First-principles data

Lu2Hf2O7 (space group P-1), no spin; r2SCAN meta-GGA; V/N: 12.3 Å³ per atom
NaAgMoO4 (space group Cmcm); r2SCAN meta-GGA; rigidity modulus: 22 GPa; Young's modulus E: 57 GPa
BaYCuSe3 (space group Cmcm), gap: HSE06, wavelength: 589, thickness: 500; an independent-particle absorption spectrum (r²SCAN, shifted to HSE06's gap); calculated absorption onset relative to the band gap: 0.70 eV; spread in the absorption edge across light polarizations: 0.42 eV; α(589 nm): 0.00 per μm; photovoltaic efficiency limit for an absorber thickness of 500 nm: 9.0 %; index of refraction at 589 nm: 2.73; 589 nm birefringence: 0.092
KMgBe3F9 (space group R3); HSE06 hybrid DFT; calculated E_g (direct): 9.75 eV
CoF4 (space group P21/c); PBE+U; formation energy per atom: -1.82 eV per atom
RbAg2VS4 (space group I-42m); r²SCAN+rVV10; density ρ: 4.25 g/cm^3; energy relative to the most stable decomposition products: 29 meV atom⁻¹; cohesive energy per atom: 3.82 eV per atom
MnPd2O3 (space group Ama2); r2SCAN meta-GGA; density ρ: 6.99 g/cm^3; energy relative to the most stable decomposition products: 180 meV atom⁻¹; cohesive energy per atom: 4.34 eV per atom
Sc3Pt3BeSi2 (space group P-62m); PBEsol, Reuss's bound at 300 K; PBEsol Reuss bulk modulus K_R at room temperature: 154 GPa
NaLiTiO3 (space group C2); HSE06 hybrid DFT; calculated E_g (direct): 5.05 eV; density ρ: 3.45 g/cm^3
AlP3O9 (space group R-3); r²SCAN+rVV10; calculated electronic band gap: 6.73 eV
Li2MgMn3O8 (space group R-3m); r2SCAN meta-GGA; V/N: 9.8 Å³ per atom
LiSnTeI (space group P4/nmm); r²SCAN+rVV10; V/N: 30.1 Å³ per atom
OsAlGe (space group P4mm); r2SCAN meta-GGA; V/N: 16.3 Å³ per atom
NaEuTa2O6 (space group Fm-3m); r2SCAN meta-GGA; incompressibility: 210 GPa
WRu2Be (space group Fm-3m); r2SCAN meta-GGA; formation energy per atom: -0.24 eV per atom
TiAsTe (space group Immm); r²SCAN+rVV10; rigidity modulus: 73 GPa; Young's modulus E: 174 GPa